With rev-vdW-DF2, we obtain for Sn2PSe2 (R-3m, rhombohedral) (under uniaxial strain of +1.6% in the [11-20] direction) a mean atomic volume of 24.7 Å3/atom.
With PBEsol+D3(BJ), we obtain for C2H6Hg (P21/c, monoclinic) (at p = 2 GPa) a mean atomic volume of 8.4 Å3/atom.
With PET-OMat-S (machine-learned potential), we obtain for Pd3AuY2 (P4mm, tetragonal) (under uniaxial strain of +1% in the [100] direction) a mean atomic volume of 19.9 Å3/atom.
Calculations on VZr8 (I4/mmm, tetragonal) (+3% isotropic strain within the (001) plane) with PET-OMat-S (machine-learned potential) yield a mean atomic volume of 22.5 Å3/atom.
Calculations on PtHf3Se8 (P-3m1, trigonal) with r2SCAN+D3(BJ) yield a mean atomic volume of 24.2 Å3/atom.
With DFT-PBEsol, we obtain for AlGa4BN6 (P3m1, trigonal) a mean atomic volume of 10.3 Å3/atom.
With DFT-PBEsol, we obtain for Ti5C2N3 (Immm, orthorhombic) (+3% isotropic strain within the (001) plane) a mean atomic volume of 10.0 Å3/atom.
Calculations on Co2Mn13 (C2/m, monoclinic) with DFT-r2SCAN (remark: doubtful) yield a mean atomic volume of 13.6 Å3/atom.
With DFT-r2SCAN, we obtain for WTi3 (Immm, orthorhombic) a mean atomic volume of 16.7 Å3/atom.
With DFT-PBEsol, we obtain for Na4HF3 (Pm-3m, cubic) a mean atomic volume of 12.6 Å3/atom.
Calculations on KCO2H (Cmcm, orthorhombic) with DFT-HSE06 yield a mean atomic volume of 14.3 Å3/atom.
With EAM (force field), we obtain for Co4WTi5 (P4/mmm, tetragonal) (at p = 5 GPa) a mean atomic volume of 14.3 Å3/atom.